First-principles data

Au7Co (Fm-3m)
functional: SCAN+rVV10
remark: not the ground state
net magnetic moment: 0.3 μB per atom

Sr<sub>2</sub>ZnO<sub>2</sub>Br<sub>2</sub> (C2/m), biaxially strained by -1% in the (100) plane
functional: DFT (LDA)
energy relative to the unstrained cell: 1.066 meV/atom
mean in-plane stress, positive in tension: -0.864 GPa

L12 FePd<sub>3</sub>, biaxially strained by +3% in the (110) plane
functional: DFT-HSE06
volume: 15 Å³ per atom

Pd5ZnP (P4/mmm)
functional: DFT-HSE06
remark: without LO-TO splitting
highest zone-center phonon frequency: 327 cm⁻¹

BiPO<sub>4</sub> (bismuth phosphate) (Cmcm), pressure: 8 GPa
functional: DFT-PBEsol
mean electronic relative permittivity: 4.396
long-wavelength refractive index (mean over directions): 2.097

Re<sub>2</sub>MoS<sub>5</sub>Te (Cm)
functional: revTPSS
density of states within about 0.4 eV of the Fermi level: 0.436 states/eV per atom

SrRu<sub>2</sub>O<sub>6</sub> (P-31m)
functional: optB88-vdW
volume: 14 Å³ per atom

Ba<sub>2</sub>AuCu (R3m), uniaxial [1-100] strain of +2.4%, laterally clamped
functional: DFT-HSE06
calculated band gap: 0.0 eV